Calculations on Si3N4 (space group P6_3/m) (β-Si3N4-type structure, in shear on (01-10) along [2-1-10], other stresses relaxed) with r²SCAN yield a distance between the Si-N neighbours that the load stretches most (at 17.5% shear strain) of 1.782 Å, a distance between the Si-N neighbours that the load stretches most (at 19.2% shear strain) of 1.789 Å and a distance between the Si-N neighbours that the load stretches most (at 20.1% shear strain) of 1.791 Å.